First-principles data

formula & space group & case & functional & result \\
\hline
(120)-oriented orthorhombic Ca$_{5}$Al$_{2}$Bi$_{6}$ surface & Pbam & - & r²SCAN & specific surface energy 0.41 J m-2 \\
wurtzite-stannite Cu$_{2}$MnSiSe$_{4}$ & - & - & r²SCAN & calculated band-gap energy 1.29 eV \\
orthorhombic TiAsTe & Immm & - & r²SCAN+rVV10 & calculated band-gap energy 0.00 eV \\
monoclinic Ni$_{13}$Ga$_{9}$ & C2/m & - & r²SCAN & D$_{calc}$ 8.78 g/cm^3; energy above the convex hull of competing phases -5 meV/atom; crystal binding energy relative to isolated atoms 4.29 eV atom⁻¹; density of states at the Fermi energy 0.45 per eV per atom \\
tetragonal Sr$_{4}$Sb$_{2}$O & I4/mmm & - & r²SCAN+rVV10 & D$_{calc}$ 4.35 g/cm^3; energy above the convex hull of competing phases 303 meV/atom; crystal binding energy relative to isolated atoms 3.86 eV atom⁻¹ \\
rhombohedral scandium carbodiimide & R$\bar{3}$c & - & r²SCAN & D$_{calc}$ 2.35 g/cm^3; energy above the convex hull of competing phases -66 meV/atom; crystal binding energy relative to isolated atoms 6.29 eV atom⁻¹ \\
CuIn2AsTe2 & I-4m2 & - & r²SCAN+rVV10 & atomic volume 29.3 Å3/atom \\
(011)-oriented monoclinic As$_{16}$S$_{17}$ surface & P2 & - & r²SCAN+rVV10 & specific surface energy 0.17 J m-2 \\
tetragonal YTe$_{2}$ & P4/nmm & - & r²SCAN+rVV10 & shear modulus G 27.8 GPa; E 73 GPa \\
tetragonal Rb$_{2}$CaF$_{4}$ & I4/mmm & - & r²SCAN+rVV10 & ΔE$_{f}$ -3.51 eV atom⁻¹ \\
orthorhombic ZrTi$_{2}$N$_{3}$ & Immm & - & r²SCAN & D$_{calc}$ 6.08 g/cm^3; energy above the convex hull of competing phases 61 meV/atom; crystal binding energy relative to isolated atoms 6.79 eV atom⁻¹; density of states at the Fermi energy 0.40 per eV per atom \\
AuGa2 & Fm-3m & - & r²SCAN & shear modulus G 19 GPa; E 54 GPa \\
chalcopyrite-type BeSiP$_{2}$ & - & - & diffusion Monte Carlo on cohesion (with LDA's fixed nodes, against r²SCAN+rVV10) & cohesive energy correction ΔE$_{coh}$ from diffusion quantum Monte Carlo -0.22 eV atom⁻¹ \\
rhombohedral Li$_{2}$La$_{2}$Co$_{15}$ & R$\bar{3}$m & - & r²SCAN & net spin moment 1.29 μB per atom \\
Mn5Co6Si & Immm & - & r²SCAN & atomic volume 11.3 Å3/atom \\
ScCoSi & Pnma & - & r²SCAN & net spin moment 0.00 μB per atom \\
alpha-BFO & - & - & spin-polarised G0W0 from HSE06 & E(lowest unoccupied d) − E$_{CBM}$ (G₀W₀/HSE06) 0.00 eV \\
orthorhombic Rh$_{3}$Zn$_{5}$ & Cmmm & - & r²SCAN & shear modulus G 46 GPa; E 127 GPa \\
GdCoC & P42/mmc & - & r²SCAN & net spin moment 0.00 μB per atom \\
Fe5Ni7 & C2/m & - & PBEsol+DMFT at 600 K with a fixed double counting & proportion of states on the magnetic ions at the poorer edge of the DMFT band gap, defined as 0 if the gap is absent or set by a broad band 0.00 % \\
orthorhombic manganese aluminum germanide & Fdd2 & - & r²SCAN & ΔE$_{f}$ -0.11 eV atom⁻¹ \\
BiInO4 & P2/c & (120) surface & r²SCAN+rVV10 & specific surface energy 1.34 J m-2 \\
rhombohedral MgAl$_{10}$O$_{16}$ & R3m & - & the RPA on formation and cohesion (on r²SCAN's orbitals) & RPA cohesive energy 6.06 eV atom⁻¹; E$_{f}$ (RPA) -3.36 eV atom⁻¹ \\
AgCuZnSnSe4 & I-4 & - & r²SCAN & atomic volume 24.6 Å3/atom \\